With DFT-r2SCAN, we obtain for an In atom (bonded to 5 O; 3.92 Å from the defect) at an O vacancy with one H 2.2 Å away (charge -1; as H on metal; the missing O was bonded to 2 In and 1 Zn; the metals nearest to the vacant site are In at 1.6 Å, In at 1.8 Å, Zn at 2.3 Å, In at 3.2 Å and In at 3.3 Å) in amorphous In-Zn oxide (In:Zn = 1:1) (remark: not checked against measurements; a learned potential made the glass; the structure isn't a minimum in HSE06; it may ionize in a larger cell; metals trap two of the electrons, and in HSE06 such forms are almost never as stable as charge +1; without the cell's charged background, about 0.2 eV higher per unit of positive charge; with the core hole its sign may differ) an initial-state In 1s core-level binding energy shift relative to the In average in the defect-free film of -0.20 eV and an initial-state ΔBE(In 1s) vs. the same atom without the defect of 0.04 eV.
Calculations on the gas-phase dissociation CuCp(N2) → Cu(N2) + Cp with CCSD(T)//ωB97X-D3(BJ) (remark: not checked against measurements; some of this molecule's thresholds have a large triples correction; a ligand is only loosely held, with no true bond) yield a D_0 of 3.86 eV.
Calculations on a substitutional aluminum dopant next to a substitutional nitrogen dopant in C (carbon) (No. 227) (charge -1, spin 1/2, about Cs symmetry, nucleus: C with 3 C at 1.49 to 1.50 Å, with the most spin) with r2SCAN on HSE06 geometries yield an atomic spin population (Voronoi partitioning) of 0.529 electrons.
Calculations on Ga on Hf's site next to W on Hf's site in HfZrO4 (Pc) (polar orthorhombic phase, Hf and Zr in alternate (001) planes, charge -1, spin 1, about C1 symmetry, nucleus: O with 1 W at 1.99 Å and 2 Zr at 2.03 to 2.14 Å, 1.99 Å from the atom with the most spin) with DFT-HSE06 yield an isotropic ¹⁷O hyperfine constant A_iso of 1.44 MHz, an anisotropic ¹⁷O hyperfine coupling constant b (A∥ = a + 2b) of 2.75 MHz, a ¹⁷O quadrupole coupling constant of -2.48 MHz, an EFG asymmetry parameter η of 0.39, an atomic spin population (Voronoi partitioning) of 0.069 electrons and a site-projected net spin of p character (PAW sphere) of 0.018 electrons.